{"compound": "Sn impurity at the Sigma 11 (113) symmetric tilt boundary about [1-10] in fcc Rh", "system": "substitutional at the most compressed Rh site, one solute per 0.84 nm²", "method": "DFT-r2SCAN", "remark": "this method missed its lab check", "segregation energy from a substitutional site in bulk Rh (negative if bound) [eV]": 0.05}